1. LiTlCl4 in C2/m, ultrathin sheet, number of layers: 3: HSE06+D3 electron affinity 5.42 eV
2. ScO2 in C2/m: HISS volume 10.4 Å³/atom
3. B2 MnPd, chromium substituting for manganese, 1 out of 16: PET-OMat-S (machine-learned potential) substitution energy 0.85 eV
4. ZrS in P4/nmm, (100) surface, 5.4 Å film: r²SCAN+SOC work function 3.39 eV
5. ThIrAl in P31m, nickel substituting for iridium (next to 3 Al and 6 Th), 1 out of 9: DFT (PBEsol) density of states within about 0.4 eV of the Fermi level 0.627 states/eV per atom
6. TaNb3Ru2 in Amm2: r2SCAN meta-GGA mean distance from Nb to its 14 nearest neighbours 2.967 Å
7. Y2Se2Te in Immm: HSE06 hybrid DFT lattice constant a 4.237 Å, lattice constant b 5.637 Å, lattice constant c 13.46 Å, density 4.787 g/cm³, mean distance to the nearest neighbour 2.890 Å, shortest distance between two atoms 2.846 Å
8. Pb2SnS2Te in P-3m1: HSE06 hybrid DFT volume 28.3 Å³/atom
9. Zr2MoRh in P4/mmm, neutral zirconium antisite on the rhodium site, 32 atoms per supercell: r2SCAN meta-GGA mean outward shift of the defect site's first shell of neighbours 0.089 Å, largest shift of a host atom 0.125 Å
10. Sc2Zr2Ag in I4/mmm, (110) surface, 4.5 Å film: HSE06 hybrid DFT work function 3.43 eV
11. (100)-oriented ScBiS3 surface in P2_1/m, 6.1 Å slab: r2SCAN meta-GGA electron affinity 4.29 eV
12. Sr4BiTe3 in Pm-3m, neutral bismuth antisite on the strontium site (next to 6 Te), 32 atoms per supercell: DFT (PBEsol) density of states within about 0.4 eV of the Fermi level 0.437 states/eV per atom
13. (101)-oriented CoCuSn4 surface in P4/mmm, 14.4 Å slab: r2SCAN meta-GGA (remark: doubtful: the cells may be in different spin or electronic states, so their differences needn't come from the stated change) work function 4.37 eV
14. (100)-oriented AlZrTaO6 surface in P4_2nm, 9.3 Å slab: HSE06 hybrid DFT calculated band gap 4.78 eV
15. Pd5Ge in C2/m, platinum substituting for palladium (next to 2 Ge and 9 Pd), 1 out of 30: DFT-LDA density of states within about 0.4 eV of the Fermi level 0.758 states/eV per atom
16. Ge3STe2 in P1, neutral Te vacancy (site 2 of 4), 48-atom cell, from the pure elements: r2SCAN meta-GGA (remark: doubtful: it includes the strain energy of another functional's geometry) formation energy 0.71 eV
17. Zr6C3O2 in C2/m, neutral vacant oxygen site, 33 atoms per supercell: r2SCAN meta-GGA density of states within about 0.4 eV of the Fermi level 0.321 states/eV per atom
18. Ag2AuIn in P3m1, (11-20) surface, 7.5 Å film: DFT (PBEsol) (remark: doubtful) density of states within about 0.2 eV of the Fermi level 0.266 states/eV per atom
19. (10-10)-oriented LiRhSe2 surface in P-3m1, 16.3 Å slab: AM05 calculated band gap 0.00 eV
20. (110)-oriented TiTaCo2 surface in P4/mmm, 6.0 Å slab: HSEsol (remark: doubtful: it includes the strain energy of another functional's geometry) surface energy 2.81 J/m2
21. TaW5Mo2 in I4/mmm: r2SCAN meta-GGA density of states within about 0.4 eV of the Fermi level 0.408 states/eV per atom
22. Ta2W2MoN5 in P-6m2, neutral vacant molybdenum site, relative to the pure elements, supercell of 40 atoms: DFT (PBEsol) formation energy -1.08 eV
23. NbMo, (110)-oriented film, ca. 9 Å thick: r2SCAN meta-GGA calculated band gap 0.00 eV
24. RaSrBr4 in R-3m, neutral Ra interstitial, 24-atom cell: HSE06 hybrid DFT calculated widest gap near the Fermi level 4.695 eV, calculated gap between filled and empty levels 0.095 eV, net spin moment of the cell 2 μB, largest spin moment on one atom 0.292 μB
25. IrCo3Al4 in P4/mmm, neutral aluminum antisite on the cobalt site (site 3 of 3), relative to the pure elements, supercell of 32 atoms: MACE-MPA-0 (machine-learned potential) formation energy 1.79 eV
26. Ti3Pd3Ge2Si, (10-10)-oriented film, ca. 11 Å thick, in the ordered crystal's own setting: HSE06 hybrid DFT calculated band gap 0.00 eV
27. (110)-oriented full-Heusler TiNi2Sn surface, 6.4 Å slab: DFT (PBEsol) work function 4.45 eV
28. Hf3Zr2CN4 in R3m, neutral vacant zirconium site (site 1 of 2), relative to the pure elements, supercell of 30 atoms: DFT (PBEsol) formation energy 3.32 eV
29. Ga4PAs2Sb in Amm2, neutral vacant antimony site, relative to the pure elements, supercell of 32 atoms: DFT (PBEsol) formation energy 1.96 eV
30. La2AsSb in R-3m, P substituting for As, 1 in 7: DFT (PBEsol) substitution energy 0.02 eV
31. RhIn2S4 in Imma, neutral vacant indium site (4-fold site), 28 atoms per supercell: r2SCAN meta-GGA mean outward shift of the defect site's first shell of neighbours -0.009 Å, largest shift of a host atom 0.202 Å
32. Ba5SrTa2N6 in Amm2: evGW@r²SCAN calculated band gap 1.39 eV